DFT results

| compound | method | energy of formation [eV/atom] | experiment |
|---|---|---|---|
| ε-FeO2H | r2SCAN+U | -1.48 | FeO2H (goethite (α), Pnma): formation enthalpy = -134.27 kcal/mol, or -1.4556 eV/atom (298 K) |